gaseous Pt(CO)2(CNMe), name: dicarbonyl(methyl isocyanide)platinum by binary-encounter-Bethe (BEB) theory on G0W0 levels//ωB97X-D3(BJ) (remark: not checked against measurements) => Maxwellian EII rate coefficient at kT_e = 2 eV 9.7e-16 m³/s, Maxwellian EII rate coefficient at kT_e = 3 eV 6e-15 m³/s, Maxwellian EII rate coefficient at kT_e = 5 eV 3.2e-14 m³/s, Maxwellian EII rate coefficient at kT_e = 10 eV 1.5e-13 m³/s